At the r2SCAN+rVV10 level, Ga2TeSe (P-6m2, no. 187) shows a heat of formation of -0.51 eV/atom. According to the study of adsorption in HSE06+D4 (starting from r2SCAN's structures), La2Pd4Cu3(010) (Cmce, no. 64) has a HSE06-D4 adsorption energy of CO of -1.25 eV. At the HSE06 hybrid DFT level, Pr7Ni8AlBi8 (F-43m, no. 216) (remark: 4f levels left out) shows a theoretical energy band gap of 0.00 eV. At the the study of a defect in DD-RSH-CAM (on r2SCAN+rVV10's structures) level, an interstitial N atom in Sb16Se21S3 (P-1, no. 2) shows a donor level below the CBM (DD-RSH-CAM) of 1.01 eV, a defect acceptor level above the VBM (DD-RSH-CAM) of 0.52 eV and a depth of the deepest CTL from the closest band edge (DD-RSH-CAM functional) of 0.52 eV. At the r2SCAN+rVV10 level, Cd3Al2Se6 (R3) (remark: with most of the surface rearranged) shows a flatness of the equilibrium crystal shape of 1 and a weighted surface energy of the Wulff shape of 0.49 J/m². According to HSE06 hybrid DFT, HgInAsSe (R3m, no. 160) has a hole Fermi surface complexity factor (HSE06) of 1.0, a hole mass mh along the lowest-mass direction with the HSE06 hybrid functional of 0.23 m_e, a largest principal hole effective mass (HSE06) of 0.87 m_e, a minimum same-k energy spacing between the topmost valence band and the next near the valence band maximum in HSE06 of 0.07 eV, an assured HSE06 complexity factor for holes of 1.0 and an assured hole density-of-states effective mass (HSE06) of 0.31 m_e. At the r2SCAN+U level, Ca12Fe8Zr7SnSi4O48 (P-1) shows a magnetization M of 0.00 μ_B/atom. When Ti5Si4 (P41212) is measured, the density is 4.25 g/cm³ (tetragonal). At the r2SCAN meta-GGA level, Ti5Si4 (P41212) shows a crystal density of 4.30 g/cm3, an energy above the convex hull of competing phases of -21 meV per atom, an E_coh per atom of 5.50 eV/atom and a D(EF) of 0.60 per eV per atom. At the r2SCAN meta-GGA level, Hg2TeO5 (C2/c, no. 15) shows a crystal density of 9.41 g/cm3, an energy above the convex hull of competing phases of 39 meV per atom and an E_coh per atom of 2.88 eV/atom. At the a search for hops corrected in HSE06 (with a learned potential, which alone relaxed some or all structures) level, RbPbBr3 (rubidium tribromoplumbate) (Cmcm, no. 63) shows an activation energy for bromine migration by the vacancy mechanism along the most favourable path, calculated with HSE06 of 0.288 eV. At the DFT-LDA level, 211 MAX phase chromium aluminium carbide shows a magnetization M of 0.00 μ_B/atom. According to DFT (PBEsol), famatinite Cu3SbS4 has a weighted surface energy of the Wulff shape of 0.353 J/m², an area fraction of the dominant facet family in the Wulff shape of 53 %, a flatness of the equilibrium crystal shape of 1.05, an elongation of the Wulff shape of 1, a Wulff crystal sphericity of 0.92 and an energy of formation of a 5 nm nanocrystal of -0.202 eV/atom.